Calculated properties

## ZrHf3S3Se5 in Cm
rev-vdW-DF2 results
calculated band gap Eg: 0.40 eV